Simulation summary

A (0 1 0) slab of monoclinic ZrO2 (P21/c) (10.4 Å thick film) was studied in DFT (r2SCAN), where its mean NN distance equals 2.041 angstrom, its film thickness t from the outermost nuclear positions equals 9.457 angstrom and its shortest interatomic distance d_min equals 1.924 angstrom.
A (0 1 0) slab of monoclinic Cu2InAlO4 (C2/m) (7.6 Å thick film) was studied in DFT-PBEsol, where its mean NN distance equals 1.864 angstrom, its film thickness t from the outermost nuclear positions equals 6.361 angstrom and its shortest interatomic distance d_min equals 1.761 angstrom.